DFT results

compound	space group	theory	mean distance from Na to its 8 nearest neighbours [Å]	mean distance from K to its 8 nearest neighbours [Å]
K₂NaAu₃C₆	C2/m, monoclinic	PBEsol	2.859	3.002